Calculated properties

PBEsol gives FePt2Cu in Pmmm (uniaxial strain ∥ [010]: +2%) a longest distance from Fe to its first shell of neighbours of 2.768 Å and a mean transverse strain of -0.733 %.

PBE gives CsKFe4As4 in Cmmm (uniaxial strain ∥ [100]: -1.5%) a longest distance from Fe to its first shell of neighbours of 2.343 Å and a mean transverse strain of 0.407 %.

r²SCAN predicts that Fe3NiB2 in Cmcm (-1% isotropic strain within the (001) plane) has a longest distance from Fe to its first shell of neighbours of 2.711 Å and a strain normal to the (001) plane of 0.857 %.

PBEsol predicts that Fe3Co7 in Amm2 (-2% isotropic strain within the (001) plane) has a longest distance from Fe to its first shell of neighbours of 2.490 Å and a strain normal to the (001) plane of 1.389 %.

PBE predicts that MnFe4Co2 in Fmm2 (+0.8% isotropic strain within the (001) plane) has a longest distance from Fe to its first shell of neighbours of 2.476 Å and a strain normal to the (001) plane of -0.561 %.

PBEsol gives FeB4 in Pnnm (-2.4% biaxial strain in the (100) plane) a longest distance from Fe to its first shell of neighbours of 2.252 Å and a strain normal to the (100) plane of 2.211 %.

PBE predicts that ZrMo3Fe3Si6 in Cmm2 (at 10 GPa) (remark: not the ground state) has a longest distance from Fe to its first shell of neighbours of 2.661 Å and a change in volume of -4.996 %.

PBEsol predicts that FeNiB in Fmmm (uniaxial strain ∥ [001]: +3%) has a longest distance from Fe to its first shell of neighbours of 2.720 Å and a mean transverse strain of -1.020 %.

PBE predicts that Sb2RuFeO6 in C2/m (at 20 GPa) has a longest distance from Fe to its first shell of neighbours of 1.919 Å and a change in volume of -14.33 %.

PBEsol gives Mn2Fe3 in Fmmm (-3.6% isotropic strain within the (001) plane) a longest distance from Fe to its first shell of neighbours of 2.434 Å and a strain normal to the (001) plane of 2.499 %.

PBE predicts that CsFeS2 in Immm (-3% isotropic strain within the (001) plane) has a longest distance from Fe to its first shell of neighbours of 2.212 Å and a strain normal to the (001) plane of 2.529 %.

PBE gives MgFeCr4O8 in Imm2 (uniaxial strain ∥ [100]: -1.5%) a longest distance from Fe to its first shell of neighbours of 1.979 Å and a mean transverse strain of 0.513 %.

PBEsol gives Fe5Co4Ni in Cmmm (+0.8% biaxial strain in the (001) plane) a longest distance from Fe to its first shell of neighbours of 2.436 Å and a strain normal to the (001) plane of -1.348 %.

PBEsol gives MnFe2Co4Ni5 in Pmmm (uniaxial strain ∥ [001]: +3.6%) a longest distance from Fe to its first shell of neighbours of 2.492 Å and a mean transverse strain of -1.160 %.

PBEsol gives Fe2PtNi in Cmmm (-3% isotropic strain within the (010) plane) a longest distance from Fe to its first shell of neighbours of 2.591 Å and a strain normal to the (010) plane of 2.849 %.

PBEsol gives FePdAs2Se2 in P21 (at 2.5 GPa) a longest distance from Fe to its first shell of neighbours of 2.375 Å and a change in volume of -1.761 %.

r²SCAN predicts that Na4FeO3 in Cc (uniaxial strain ∥ [001]: +1%) has a longest distance from Fe to its first shell of neighbours of 1.882 Å and a mean transverse strain of -0.227 %.

PBEsol gives FeGe2 in Fmmm (-1% isotropic strain within the (110) plane) a longest distance from Fe to its first shell of neighbours of 2.515 Å and a strain normal to the (110) plane of 0.558 %.

PBEsol gives MgFeF4 in Cmmm a longest distance from Fe to its first shell of neighbours of 2.086 Å.

PBEsol gives NiFe in Fmmm a longest distance from Fe to its first shell of neighbours of 2.646 Å.

PBEsol predicts that Fe4Co5Pt in Cmmm (uniaxial strain ∥ [001]: +1%) has a longest distance from Fe to its first shell of neighbours of 2.853 Å and a mean transverse strain of -0.311 %.

PBEsol gives CoFe in Cmmm (at 8 GPa) a longest distance from Fe to its first shell of neighbours of 2.396 Å and a change in volume of -3.414 %.

PBE predicts that FeNiB2 in Amm2 (uniaxial strain ∥ [100]: -1.5%) has a longest distance from Fe to its first shell of neighbours of 2.146 Å and a mean transverse strain of 0.518 %.

PBE predicts that Fe3PtPdNi in Amm2 has a longest distance from Fe to its first shell of neighbours of 2.831 Å.